DFT results

compound & space group & functional & tuned share of exact exchange at short range [%] & spread of the Wannier function that it's tuned on [Å²] \\
\hline
Ag2ZnSnTe4 & I-4 & an optimally tuned hybrid (PBE-based) & 30.7 & 3.25 \\
Bi2Zr4O11 & C2/c & an optimally tuned hybrid (PBE-based) & 25.1 & 1.16 \\
RbCdGeAs2 & P-1 & an optimally tuned hybrid (PBE-based) & 22.9 & 4.25 \\
scheelite ThGeO4 & - & an optimally tuned hybrid (PBE-based) & 27.4 & 1.03 \\
Sr3Co(CN)3 & P6_3/m & an optimally tuned hybrid (PBE-based) & 7.7 & 3.88 \\
Bi2MoO6 & Cmce & an optimally tuned hybrid (PBE-based) & 14.3 & 1.66 \\
Cu3GeP7 & P2_1/m & an optimally tuned hybrid (PBE-based) & 17.1 & 2.57 \\
Cu2MgSiSeS3 & Cm & an optimally tuned hybrid (PBE-based) & 25.4 & 3.64 \\
SrCu2O2 & I4_1/amd & an optimally tuned hybrid (PBE-based) & 27.8 & 0.90 \\
SiSe2 & P2_1/c & an optimally tuned hybrid (PBE-based) & 35.2 & 2.27 \\
Cu2CdGeSeS3 & Cm & an optimally tuned hybrid (PBE-based) & 26.2 & 0.72 \\
Bi2Mg4O9 & P-3c1 & an optimally tuned hybrid (PBE-based) & 25.1 & 0.95 \\
monoclinic Cu2GeS3 & - & an optimally tuned hybrid (PBE-based) & 23.7 & 3.31 \\
chalcopyrite CuAlS2 & I-42d & an optimally tuned hybrid (PBE-based) & 25.9 & 3.02 \\
InS & Pnnm & an optimally tuned hybrid (PBE-based) & 24.1 & 2.66 \\
SrB2O4 & Pbcn & an optimally tuned hybrid (PBE-based) & 36.5 & 1.11 \\